formula  symmetry  method  result  expt.
orthorhombic BaAl4Se7  #31  r²SCAN+rVV10  ΔE(VB1–VB2) 0.00 eV  -
monoclinic La2NiGe  #11  r2SCAN  free-carrier plasma frequency 2.11 eV; RMS Fermi velocity 2.37 ×10⁵ m/s; product of electrical resistivity ρ and carrier mean free path λ 28.4 ×10⁻¹⁶ Ω m²; minimum plasma frequency 1.81 eV; maximum Drude plasma frequency 2.46 eV; product of bulk resistivity and mean free path (ρ_0λ) along the optimal axis 22.0 ×10⁻¹⁶ Ω m²  -
cubic YMgPdZn  #216  r2SCAN  ⟨V_Bader⟩(Y) 15.4 Å³; ⟨V_Bader⟩(Mg) 6.7 Å³; ⟨V_Bader⟩(Pd) 30.4 Å³; ⟨V_Bader⟩(Zn) 24.9 Å³  -
monoclinic Pd8Au2Sn  #12  r2SCAN  C46 -2.2 GPa  -
orthorhombic Y2CoCu  #38  r2SCAN  unscreened free-carrier plasma energy ħω_p 3.56 eV; lowest of the three principal unscreened plasma energies 2.76 eV; lowest plasmon excitation energy 6.36 eV; Q_LSP (−ε′/ε″) at 633 nm 0.13; fraction of incident sunlight absorbed by an opaque specimen 41 %; visible light transmittance of a 10 nm film 26 %  -
ScNbCo2Sb2  Pmn21  r²SCAN shifted to the HSE06 gap  theoretical absorption onset energy minus bandgap 0.54 eV; E_onset (direct absorption, α = 10/μm) 1.94 eV; 589 nm absorption coefficient due to k-conserving transitions 20 per μm; maximum theoretical PV efficiency for a 0.5-micrometer-thick absorber (direct absorption only) 18.8 %  -
tetragonal NaAg4F5  #87  r2SCAN  in-plane (ab) hole effective mass 15 m₀; hole effective mass along the c axis 5.6 m₀  -
tetragonal NaAg3Cl4  #121  r²SCAN+rVV10  minimum silver–chlorine bond distance d_min 2.59 angstrom; minimum sodium–chlorine bond distance d_min 2.69 angstrom  -
tetragonal BaSr2Ag2  #127  r2SCAN  ρλ product along the least favorable axis 46.3 ×10⁻¹⁶ Ω m²  -
rhombohedral Ce4MoO10  #166  r²SCAN+U shifted to the HSE06 gap  theoretical absorption onset energy minus bandgap 0.12 eV; E_onset (direct absorption, α = 10/μm) 3.20 eV; 589 nm absorption coefficient due to k-conserving transitions 2.3 per μm; maximum theoretical PV efficiency for a 0.5-micrometer-thick absorber (direct absorption only) 26.1 %  -
monoclinic Sr2BiNiO6  #14  r²SCAN+U  C46 7.6 GPa  -
Ag3AsS3  R3c  r²SCAN shifted to the HSE06 gap  zero-frequency electronic refractive index 2.69; high-frequency dielectric constant 7.25; refractive index at 589 nm 2.96; Δn (long-wavelength limit) 0.186; Δn at 589 nm 0.255; E_onset (direct absorption, α = 1/μm) 2.57 eV  refractive index = 2.7, electronic permittivity = 6.3 (proustite, along c, 295 K), size of the birefringence = 0.295 (proustite, at 589 nm)
monoclinic Y2MgVO6  #12  r²SCAN+U  ⟨V_Bader⟩(Y) 12.6 Å³; ⟨V_Bader⟩(Mg) 4.3 Å³; ⟨V_Bader⟩(V) 6.6 Å³; ⟨V_Bader⟩(O) 12.6 Å³  -
Rb2Ra2O3  C2/m  r²SCAN+rVV10  m_h* along b 1.3 m₀; a-axis hole effective mass 2.0 m₀  -
monoclinic Ta3Al2Si4  #5  r2SCAN  ⟨V_Bader⟩(Ta) 16.2 Å³; ⟨V_Bader⟩(Al) 9.1 Å³; ⟨V_Bader⟩(Si) 17.2 Å³  -
orthorhombic Sr4CoNbO8  #65  HSE06  theoretical band gap 3.64 eV  -
hexagonal Y5Ge3C  #193  r2SCAN  ρ 5.52 g/cm^3  -
monoclinic TlBiBr4  #15  r²SCAN+rVV10 shifted to the HSE06 gap  zero-frequency electronic refractive index 2.19; high-frequency dielectric constant 4.78; refractive index at 589 nm 2.31; Δn (long-wavelength limit) 0.094; Δn at 589 nm 0.118; Abbe no. 12  -
MgPtIn2  Cmcm  r2SCAN  volume 20.7 Å^3/atom  -
Zn2PdO4  P4122  r2SCAN  per-atom electron population of the occupied Zn(3d) states 9.9; centre of gravity of the occupied Zn 3d states with respect to the top of the valence band -4.43 eV; per-atom electron population of the occupied Pd(4d) states 7.9; centre of gravity of the occupied Pd 4d states with respect to the top of the valence band -3.72 eV; per-atom electron population of the occupied O(2p) states 5.1; centre of gravity of the occupied O 2p states with respect to the top of the valence band -3.21 eV  -
monoclinic CoTaO4  #12  r²SCAN+U  formation enthalpy -2.31 eV per atom  -
orthorhombic Pt3Zn5  #65  r2SCAN  width of the hyperbolic frequency range 0.00 eV; average interband contribution to Im(ε) in the 800–2500 nm range 35  -
maricite NaMnPO4  Pnma  r²SCAN+U  per-atom electron population of the occupied Mn(3d) states 5.2; centre of gravity of the occupied Mn 3d states with respect to the top of the valence band -2.35 eV; per-atom electron population of the occupied P(3p) states 1.1; centre of gravity of the occupied P 3p states with respect to the top of the valence band -6.23 eV; per-atom electron population of the occupied O(2p) states 5.1; centre of gravity of the occupied O 2p states with respect to the top of the valence band -3.98 eV  -
orthorhombic Sc2ZrZn5  #38  r2SCAN  principal EFG component V_zz at the Zr site 4.79 ×10²¹ V/m²; EFG asymmetry (Zr) 0.70; unsigned quadrupole coupling constant (QCC) of Zr 20.4 MHz; highest ν_NQR(Zr) 5.67 MHz  -
monoclinic CrSbTe4  #12  r²SCAN+rVV10  ρλ product along the least favorable axis 57.6 ×10⁻¹⁶ Ω m²  -
CH5BN2S  Pnma  r²SCAN+rVV10  effective mass of electrons 0.80 m₀  -
hexagonal CaPd2Zn9  #191  r2SCAN  interband imaginary permittivity ε″ at 0.5 eV 76; interband imaginary permittivity ε″ at 0.75 eV 53; interband imaginary permittivity ε″ at 1 eV 56; interband imaginary permittivity ε″ at 1.25 eV 46; interband imaginary permittivity ε″ at 1.5 eV 33; interband imaginary permittivity ε″ at 2 eV 16  -
pyrochlore La2Hf2O7  Fd-3m  r2SCAN  per-atom electron population of the occupied O(2p) states 4.9; centre of gravity of the occupied O 2p states with respect to the top of the valence band -1.77 eV  -
tetragonal Y5Ni2Bi  #140  r2SCAN  C11 86.1 GPa; C12 55.2 GPa; C13 52.3 GPa; C33 75.9 GPa; C44 33.3 GPa; C66 22.3 GPa  -
BaBiPtO6  P312  r2SCAN  formation enthalpy -1.31 eV per atom  -
orthorhombic TiAl  #62  r2SCAN  CIE 1976 lightness 78; color coordinate a* -1; CIELAB b* (+ yellow, − blue) 0.00; C* (CIELAB color) 1  -
orthorhombic In4GaBi  #71  r2SCAN  occupied Ga 4p band center relative to the Fermi level -4.24 eV; per-atom electron population of the occupied Bi(6s) states 1.8; occupied Bi 6s band center relative to the Fermi level -10.61 eV; per-atom electron population of the occupied Bi(6p) states 3.1; occupied Bi 6p band center relative to the Fermi level -2.71 eV  -